Computed values

LDA run on GaAl7Sb2As6 (Pm) (remark: doubtful: it includes the strain energy of another functional's geometry) finished: E_f = -0.35 eV/atom
HISS run on B2 PdAl, [111] axis strained uniaxially by +0.5% finished: V/N = 14.2 A^3/atom